Within PBEsol, CrCs4GeBr12 [R-3m, No. 166] is found to have a ΔE_f of -1.31 eV/atom.
CoOsZr2 [R-3m, No. 166] (+3% (110) biaxial strain, out-of-plane dimension fixed) was studied in HISS (remark: not the ground state), where its net magnetic moment μ equals 0.00 μB per atom.
Within LDA, AgCrF5 [Immm] (no spin) (remark: doubtful: the average over energy may be far from the value at the Fermi level itself, and can even change the other way) is found to have a density of states within about 0.4 eV of the Fermi energy of 1.018 states/eV per atom.
VCo6Si4 [P-6m2, No. 187] was studied in PET-OMat-S (machine-learned potential), where its bulk modulus B_0 equals 211 GPa.
Zn4GeSb3 [Pm-3m, No. 221] was studied in GAM, where its mean atomic volume equals 23.9 Å^3/atom.
Within RPA@r2SCAN, InScY2N [P4/mmm, No. 123] is found to have a ΔE_f of -1.15 eV/atom.
Ce2S2Te [P-3m1, No. 164] was studied in PET-OMat-S (machine-learned potential), where its elastic stiffness coefficient c44 equals 27.01 GPa, its ν_H equals 0.309, its longitudinal wave velocity of the polycrystalline aggregate equals 3.778 km s⁻¹, its v_t (polycrystal) equals 1.987 km s⁻¹ and its Debye characteristic temperature from elastic data equals 213.7 K.
Within r²SCAN, ZnGaInO4 [R3m, No. 160] (under biaxial strain of -3% in the (11-20) plane) is found to have an a of 3.275 Å, a lattice parameter c of 25.03 Å, a volumetric mass density of 6.524 g/cm³, a nearest-neighbor distance averaged over all atoms of 1.956 Å, a minimum first-shell coordination distance d_min of In of 2.141 Å and a maximum first-shell bond length around indium of 2.203 Å. In experiments on ZnGaInO4 (R-3m), the density is 6.1 g/cm³ (single crystal, epitaxial film, X-ray reflectivity).
Within LDA, GaInB2N4 [P3m1, No. 156] (remark: without LO-TO splitting) is found to have a top zone-centre optical mode of 1165 1/cm.
Within PBEsol, Mo3Ru2Nb3 [Immm, No. 71] (remark: without LO-TO splitting) is found to have a top zone-centre optical mode of 262 1/cm.
Within MACE-MPA-0 (machine-learned potential), Nb2Ti2Ge3 [R-3m, No. 166] (remark: doubtful: it relaxed to a cell whose proportions differ from the given one's by over 8%) is found to have a mean atomic volume of 17.8 Å^3/atom.
Within HSE06, MgTe [R3m, No. 160] is found to have a bulk modulus B_0 of 37 GPa.
Within HSE06+D3(BJ), C4H10N2S4 [P21/c, No. 14] (under +4.5% shear between [010] and [001]) is found to have a computed band gap of 1.30 eV.
Within PBEsol, NbVO4 [P-4m2, No. 115] is found to have a density of states within about 0.2 eV of the Fermi energy of 0.355 states/eV per atom, a spin polarization near the Fermi level of 86.86 % and a largest on-site spin moment of 1.380 Bohr magnetons.
Within optPBE-vdW, NiCrW [Imma, No. 74] (under biaxial strain of -1% in the (010) plane) is found to have a mean atomic volume of 12.6 Å^3/atom.
Within PET-MAD-S 1.6 (machine-learned potential), Al2Ir2Mg [Pmmn, No. 59] (remark: without LO-TO splitting) is found to have a top zone-centre optical mode of 360 1/cm.
Within r²SCAN, Pb4CuMnSc2 [Amm2, No. 38] is found to have a density of states within about 0.2 eV of the Fermi energy of 0.557 states/eV per atom, a spin polarization near the Fermi level of -13.37 % and a largest on-site spin moment of 3.762 Bohr magnetons.
Fe2Sr3O4Cl2 [I4/mmm, No. 139] was studied in r²SCAN, where its net magnetic moment μ equals 0.69 μB per atom.
Within PBEsol, RuCo4Ir3 [Cm, No. 8] is found to have an avg. NN distance at the Ir site (12 neighbors) of 2.579 Å.
Be4CsSb3 [P4/mmm, No. 123] was studied in MACE-MPA-0 (machine-learned potential), where its VRH shear modulus G equals 16.07 GPa, its isotropic Young's modulus in the Voigt–Reuss–Hill (VRH) scheme equals 42.35 GPa, its elastic stiffness coefficient c11 equals 76.21 GPa, its elastic stiffness coefficient c12 equals 6.89 GPa, its elastic stiffness coefficient c13 equals 30.59 GPa and its elastic stiffness coefficient c33 equals 61.64 GPa.
Ti3SbO2 [P-3m1] (at 3 GPa) was studied in LDA+U, where its density of states within about 0.2 eV of the Fermi energy equals 0.796 states/eV per atom.
Within SOGGA, Ga5FeNb [P4/mmm, No. 123] is found to have a reflectivity at 589 nm of 51.08 %, a RI at 589 nm of 3.068, an optical extinction coefficient at a wavelength of 589 nm of 2.922, a RI at 193 nm of 1.283 and an optical extinction coefficient at a wavelength of 193 nm of 3.159.
Pd3Ti [I4/mmm, No. 139] was studied in PBEsol, where its computed band gap equals 0.00 eV.
Al6W2Mo [C222, No. 21] was studied in PET-MAD-S 1.6 (machine-learned potential), where its lowest zone-center optical phonon frequency (negative if imaginary) equals -106.5 1/cm.